amorphous HfO2 with 6.7 OH per nm², inhibitor layer of (3-aminopropyl)triethoxysilane (bound by APTES + H* → SiC7H18NO2* + C2H6O), 1.19 nm² cell | ωB97M-V//r2SCAN+rVV10 (remark: r2SCAN+rVV10 missed its lab check on layers' densities and losses; one patch of a glass that a learned potential made) | saturation density of molecules, until sites are exhausted or further molecules bind over 1.1 eV more weakly than the first 1.7 molecules per nm²
clean W(110), (tert-butylimido)tris(dimethylamido)tantalum adsorbed on a full inhibitor layer of aniline (bound by aniline → C6H6N* + ½ H2; 2.7 per nm²), less one molecule per cell,, 1.48 nm² cell | transition-state theory on rev-vdW-DF2//r2SCAN+rVV10 (remark: not checked against measurements; its electronic state is in doubt; with estimated vibrations) | Arrhenius activation energy of molecular desorption at 250 °C 0.90 eV | log10 k_des (k_des in s⁻¹) for desorption of the intact molecule at 150 °C 9.0 | log10 k_des (k_des in s⁻¹) for desorption of the intact molecule at 250 °C 11.1 | log10 k_des (k_des in s⁻¹) for desorption of the intact molecule at 350 °C 12.5
clean Ru(0001), reaction [C8H18O3P]H* + Ru(EtCp)2 → [C8H18O3P]Ru(EtCp)* + EtCpH (Ru(EtCp)2 = bis(ethylcyclopentadienyl)ruthenium) at a full inhibitor layer of octylphosphonic acid (bound by OctPO3H2 → PC8H18O3* + ½ H2; 5.7 per nm²), 1.57 nm² cell | rev-vdW-DF2//r2SCAN+rVV10 (remark: not checked against measurements; a lower path may exist; an inhibitor lifts off the surface, over an unknown barrier; from a constrained structure, not a true saddle) | E_TS − E(separated reactants) 11.82 eV | barrier height measured from the adsorbed state 12.27 eV
TiN(111) with a full monolayer of O at the next-layer N lattice sites and 1/3 ML H bonded to O, WCl5 adsorbed, 0.93 nm² cell | transition-state theory on optB88-vdW//r2SCAN+rVV10 (remark: not checked against measurements; crowded by its periodic images; includes a surface proton's move; the adsorbed molecule is an ion) | Arrhenius activation energy of molecular desorption at 250 °C 1.43 eV | log10 k_des (k_des in s⁻¹) for desorption of the intact molecule at 150 °C 1.6 | log10 k_des (k_des in s⁻¹) for desorption of the intact molecule at 250 °C 4.8 | log10 k_des (k_des in s⁻¹) for desorption of the intact molecule at 350 °C 7.0 | log10 k_des (k_des in s⁻¹) for desorption of the intact molecule at 450 °C 8.6
bare Cu(110), reaction HfCl4 → HfCl3* + Cl* at a full inhibitor layer of (dimethylamino)trimethylsilane (bound by SiMe3(NMe2) → SiC5H14N* + ½ H2; 1.9 per nm²), 1.08 nm² cell, gas at 10 Pa | transition-state theory on rev-vdW-DF2//r2SCAN+rVV10 (remark: not checked against measurements; a product has no bond to the surface, and might desorb; from a constrained structure, not a true saddle; the inhibitors move aside, over an unknown barrier; the product can fall back, so it assumes a further step that takes 1 s; with estimated vibrations) | log10(r_net / s⁻¹) per site at 150 °C, competing reactions neglected -4.6 | log10(r_net / s⁻¹) per site at 250 °C, competing reactions neglected -6.1 | log10(r_net / s⁻¹) per site at 350 °C, competing reactions neglected -7.1
a-SiO2 slab with 4.1 surface OH per nm², reaction O-H* + NiCp2 → O-Ni(C5H5)* + CpH (NiCp2 = bis(cyclopentadienyl)nickel) at a full inhibitor layer of (dimethylamino)trimethylsilane (bound by SiMe3(NMe2) + H* → SiC3H9* + C2H7N; 2.8 per nm²), 1.45 nm² cell | r2SCAN+rVV10 (remark: one patch of a glass that a learned potential made; the slab has a lower form) | partial charge of the reacting O atom at the transition state from Bader analysis -1.46 e | partial charge of the reacting H atom at the transition state from Bader analysis 0.46 e | partial charge of the reacting Ni atom at the transition state from Bader analysis 0.93 e | partial charge of the reacting C atom at the transition state from Bader analysis -0.20 e
amorphous Al2O3 with 7.2 OH per nm², reaction [C6H5FN]* + MoCl5 → Cl* + [C6H5FN]MoCl4 at a full inhibitor layer of FC6H4NH2 (bound by FC6H4NH2 + OH* → C6H5NF* + H2O; 3.6 per nm²), 1.11 nm² cell | rev-vdW-DF2//r2SCAN+rVV10 (remark: not checked against measurements; one patch of a glass that a learned potential made; the slab has a lower form) | reaction energy from the separated reactants to the separated products -0.14 eV
clean Mo(110), MoF6 adsorbed on a full inhibitor layer of butanethiol (bound by BuSH → C4H9S* + ½ H2; 5.9 per nm²), less one molecule per cell,, 1.54 nm² cell, gas at 10 Pa | transition-state theory on r2SCAN+rVV10 (remark: not checked against measurements; with estimated vibrations) | base-10 logarithm of the equilibrium fractional coverage of the intact adsorbate at 400 °C, without reactions 0.0
wurtzite-type CoO(0001) surface with a bridging OH coverage of 5.7 nm⁻² (model of the native oxide of Co), reaction Ru(EtCp)2 → C14H17Ru* + H* (by C-H scission, and then H2O leaves to the gas; Ru(EtCp)2 = bis(ethylcyclopentadienyl)ruthenium) at a full inhibitor layer of 3-hexyne (bound by hexyne + H* → C6H11*; 2.8 per nm²), less one molecule per cell,, 1.40 nm² cell | r2SCAN+rVV10 | reacting H-O distance at the transition state 1.12 Å | reacting C-Co distance at the transition state 2.13 Å | reacting C-H distance at the transition state 1.56 Å | reacting O-Co distance at the transition state 2.75 Å